Simulation summary

m-Hf0.5Zr0.5O2 (-111) slab in vacuum (P21/c, 6 cation layers), Hf and Zr on alternating cation planes, unpassivated surfaces, 2 Sm_Hf and 1 V_O per 44 Å² supercell, dopants in the next-to-outermost cation layer by one-shot HSE06 on r²SCAN+rVV10 orbitals and geometries (remark: not checked against measurements; includes a move of the O vacancy to the surface; the k-mesh can miss a band edge; 4f levels left out) -> E_vac − E_VBM at the surface closest to the dopants 7.31 eV, IP (far surface) 7.56 eV, EEA at the dopant-side face 2.05 eV, EEA at the face opposite the dopant side 2.30 eV, calculated bandgap (counting any surface states) 5.26 eV